When a Fm-3m Pd(100)/Fd-3m ZnAl₂O₄(110) stack is calculated with r2SCAN+rVV10, the minimum distance across the interface d_min is 2.07 Å and the dipole potential step across the interface is -0.142 eV.